{"formula": "Hf2Ru3Sb2", "sg": "R3m", "xc": "r²SCAN+SOC", "valence split off energy [eV]": 0.063, "valence spin splitting [meV]": 0.00, "valence spin splitting coefficient α [eV Å]": 0.13, "conduction spin splitting [meV]": 26}
{"formula": "YZnGe", "sg": "P63/mmc", "xc": "DFT (r2SCAN)", "states at the Fermi level per eV per atom of its element (Y 4d)": 0.38, "states at the Fermi level per eV per atom of its element (Zn 3d)": 0.008, "states at the Fermi level per eV per atom of its element (Ge 4s)": 0.004, "states at the Fermi level per eV per atom of its element (Ge 4p)": 0.080}
{"formula": "Rb3Sr2USe6", "sg": "C2/m", "xc": "r²SCAN+rVV10 shifted to the HSE06 gap", "calculated onset above band gap [eV]": 0.30, "onset of direct absorption at 10 per μm [eV]": 2.84, "direct absorption at 589 nm [per μm]": 0.00, "efficiency of an ideal solar cell 0.5 μm thick by direct absorption [%]": 9.7}
{"formula": "Mn4FeGe3", "sg": "P-31m", "xc": "DFT (r2SCAN)", "mean Bader charge (Mn) [e]": 0.53, "mean Bader charge (Fe) [e]": 0.12, "mean Bader charge (Ge) [e]": -0.74}
{"formula": "LiPbInBr4", "sg": "P2_1/m", "xc": "r²SCAN+rVV10", "volume [Å³/atom]": 30.1}
{"formula": "C9H14N2O2", "sg": "P2_1", "xc": "r²SCAN+rVV10", "electron density of states mass [m_e]": 5.5, "effective density of conduction states at 300 K [per cm³]": 3.2e+20, "distance to the next conduction band [eV]": 0.05, "hole mass [m_e]": 5.7, "hole density of states mass [m_e]": 7.3, "effective density of valence states at 300 K [per cm³]": 5e+20}
{"formula": "CoNi9Zn2", "sg": "P4/mmm", "xc": "DFT (r2SCAN)", "unscreened plasma energy of free electrons [eV]": 5.17, "least unscreened plasma energy over polarisations [eV]": 4.67, "lowest plasmon [eV]": 11.21, "plasmonic quality −ε1/ε2 at 633 nm": 0.60, "sunlight absorbed by an opaque piece [%]": 28, "daylight through a 10 nm film [%]": 22}
{"formula": "Y3Mg2Ni2", "sg": "Cmmm", "xc": "DFT (r2SCAN)", "log moment slope with log volume": 0.58, "hydrostatic bulk modulus [GPa]": 56.3}
{"formula": "Pb3SnTe4", "sg": "Pmn2_1", "xc": "hybrid DFT (HSE06)", "calculated band gap [eV]": 1.12}
{"formula": "Zr3PdZn2", "sg": "P4/mmm", "xc": "DFT (r2SCAN)", "quadrupole coupling size (Zn) [MHz]": 1.10, "highest NQR line (Zn) [MHz]": 0.321}
{"formula": "La2GaGe", "sg": "Amm2", "xc": "DFT (r2SCAN)", "remark": "metallic, and in good metals electrons carry most of the heat", "bulk over shear modulus": 1.49, "longitudinal sound speed [km/s]": 4.21, "transverse sound speed [km/s]": 2.51, "mean sound speed [km/s]": 2.78, "Debye temperature [K]": 273, "minimum lattice thermal conductivity [W/(m K)]": 0.56}
{"formula": "CaZn", "sg": "Pnma", "xc": "DFT (r2SCAN)", "colour CIELAB (L*)": 88, "colour CIELAB (a*)": -2, "colour CIELAB (b*)": 6, "colour CIELAB (C*)": 6}
{"formula": "Cu3TiBr2F6", "sg": "C2/m", "xc": "hybrid DFT (HSE06)", "sizes of the largest moments within atomic spheres (Cu) [μB]": 0.85}
{"formula": "Li2Pd3Al", "sg": "P-3m1", "xc": "DFT (r2SCAN)", "mean Bader basin volume (Li) [Å³]": 2.9, "mean Bader basin volume (Pd) [Å³]": 22.2, "mean Bader basin volume (Al) [Å³]": 6.6}
{"formula": "ScMgPd4Ga2", "sg": "R-3m", "xc": "DFT (r2SCAN)", "elastic constant (C11) [GPa]": 203, "elastic constant (C12) [GPa]": 108, "elastic constant (C13) [GPa]": 97.1, "elastic constant (C33) [GPa]": 222, "elastic constant (C44) [GPa]": 31.9, "elastic constant (C14) [GPa]": -20.4}
{"formula": "SrVP", "sg": "P4/nmm", "xc": "r²SCAN+rVV10", "resistivity times mean free path along worst axis [×10⁻¹⁶ Ω m²]": 212}